{"formula": "Pd7SnP2", "sg": "Fmmm", "case": "(110) surface, 5.9 Å film", "xc": "BEEF-vdW", "density of states within about 0.2 eV of the Fermi level [states/eV per atom]": 0.491}
{"formula": "Al2In2CaSrTeSe7", "sg": "P1, no. 1", "xc": "DFT (LDA)", "remark": "doubtful: it includes the strain energy of another functional's geometry", "formation energy [eV per atom]": -1.09}
{"formula": "YBiO2I2", "case": "Te substituting for I (next to 1 Bi, 4 I, 4 O and 4 Y) in a sheet, 1 in 8", "xc": "DFT (r2SCAN)", "substitution energy [eV]": 2.22}
{"formula": "Al3Pd2RhHf3", "case": "(10-10)-oriented slab, about 12 Å thick (on the ordered crystal's own axes), with Li for the outermost Pd", "xc": "DFT-PBEsol", "mean distance to the nearest neighbour [Å]": 2.614, "height between the outermost atoms [Å]": 11.34, "distance from a replaced site to the nearest atom of the rest of the film [Å]": 2.676}
{"formula": "MoPd3", "sg": "I4/mmm", "case": "(100) surface, 5.7 Å film", "xc": "rev-vdW-DF2", "density of states within about 0.2 eV of the Fermi level [states/eV per atom]": 1.295}
{"formula": "In3Al2As3Sb2", "sg": "Imm2", "xc": "DFT-PBEsol", "bulk modulus [GPa]": 55}
{"formula": "Pt3Co15Mo3NbTa2", "sg": "P1, no. 1", "xc": "PET-OMat-S (machine-learned potential)", "formation energy [eV per atom]": -0.20}
{"formula": "InSc2C", "sg": "R-3m, no. 166", "xc": "DFT (LDA)", "density of states within about 0.4 eV of the Fermi level [states/eV per atom]": 0.582}